Computed values

Q: What does r2SCAN+rVV10 give for Cs2RbI3 (P-3m1, No. 164)?
A: The field gradient Vzz (Cs) is -1.09 ×10²¹ V/m², the field gradient's asymmetry (Cs) is 0.00, the quadrupole coupling size (Cs) is 0.090 MHz, the highest NQR line (Cs) is 0.019 MHz, the field gradient Vzz (Rb) is 0.84 ×10²¹ V/m² and the field gradient's asymmetry (Rb) is 0.00.

Q: What does r2SCAN+U give for AgCuMnCl6 (C2/c, No. 15)?
A: The mean Bader basin volume (Ag) is 18.9 Å³, the mean Bader basin volume (Cu) is 10.9 Å³, the mean Bader basin volume (Mn) is 10.0 Å³ and the mean Bader basin volume (Cl) is 26.8 Å³.

Task: estimate the r²SCAN result for tychite (Na6Mg2(CO3)4(SO4)).
Answer: energy above hull 0.0 meV/atom, cohesive energy 5.09 eV/atom and density 2.62 g/cm³
When it is measured, the density is 2.6 g/cm³ (tychite).

Q: What does r2SCAN+U give for BaCuAs2O7 (P2_1/c, No. 14)?
A: The largest spin moment within a sphere is 0.73 μB and the best other order less best altermagnet is -0.4 meV per magnetic atom.

Q: What does r²SCAN give for Hf2V3Mo (R-3m, No. 166)?
A: The plasma frequency is 3.41 eV, the rms Fermi velocity is 2.41 ×10⁵ m/s, the resistivity times mean free path is 10.8 ×10⁻¹⁶ Ω m², the lowest plasma frequency is 3.22 eV, the highest plasma frequency is 3.75 eV and the resistivity times mean free path along best axis is 8.63 ×10⁻¹⁶ Ω m².

Q: What does r²SCAN give for Pd2Pt8Sb (C2/m, No. 12)?
A: The electrons per atom (filled shells, Sb 5p) is 3.0 and the band centre from the Fermi level (filled shells, Sb 5p) is -5.92 eV.

Task: estimate the r²SCAN result for Ag4B9Se9 (P-1).
Answer: theoretical least direct gap 1.49 eV

Task: estimate the r2SCAN+rVV10 result for C24H24Cl2CuN8O10 (P-1, No. 2).
Answer: electrons per atom (filled shells, N 2p) 3.3, band centre from the valence band top (filled shells, N 2p) -5.16 eV, electrons per atom (filled shells, H 1s) 0.6, band centre from the valence band top (filled shells, H 1s) -5.83 eV, electrons per atom (filled shells, Cl 3p) 1.4 and band centre from the valence band top (filled shells, Cl 3p) -8.09 eV

Q: What does r²SCAN give for Ni2Pd6Cu (Fmmm)?
A: The mean Bader charge (Ni) is 0.35 e, the mean Bader charge (Pd) is -0.16 e and the mean Bader charge (Cu) is 0.27 e.

Task: estimate the r2SCAN+rVV10 result for C7H12AgN5S3 (P-1, No. 2).
Answer: hole mass (at 4° from a) 1.9 m_e and hole mass (at 5° from the normal to the ac plane) 13 m_e

Task: estimate the r²SCAN result for Mn4FeNi15 (P4/mmm, No. 123).
Answer: formation energy -0.19 eV per atom

Q: What does r2SCAN+U shifted to the HSE06 gap give for β-Li3VF6?
A: The refractive index at long wavelengths is 1.45, the electronic permittivity is 2.11, the refractive index at 589 nm is 1.46, the birefringence at long wavelengths is 0.034, the birefringence at 589 nm is 0.036 and the Abbe number is 76.